Computed values

Crystal  Symmetry  System  Method  Result
Th2N2Se  P-3m1  under uniaxial strain of +2% in the [1-100] direction  DFT-HSE06  computed smallest direct gap 2.451 eV
TiZrC  P3m1  -  GAM  density of states within about 0.2 eV of the Fermi level 0.686 states/eV per atom; mean Fermi velocity 2.686 10⁵ m/s; Drude plasma energy (mean over directions) 3.166 eV; Drude plasma energy (in the basal plane) 3.586 eV; Drude plasma energy (along c) 2.086 eV; resistivity times mean free path, ρλ (mean over directions) 17.51 10⁻¹⁶ Ω m²